r2SCAN shifted to the HSE06 gap gives Bi$_{3}$BO$_{6}$ (Pnma, No. 62) a refractive index along the a axis at 589 nm of 2.36, a b-axis refractive index at 589 nm of 2.44 and a refractive index along the c axis at 589 nm of 2.35.
r2SCAN+U shifted to the HSE06 gap gives UBa$_{2}$CsO$_{5}$ (Immm, No. 71) a refractive index along the a axis at 589 nm of 1.92, a b-axis refractive index at 589 nm of 1.94 and a refractive index along the c axis at 589 nm of 2.01.